When Ba2Pt4InSn (space group P-3m1) is calculated with DFT (PBEsol) (remark: without LO-TO splitting), the highest zone-center phonon frequency is 194 cm-1. When Au4Ag7Sb (space group C2/m) is calculated with PET-OMAD-S (machine-learned potential) (remark: without LO-TO splitting), the highest zone-center phonon frequency is 155 cm-1.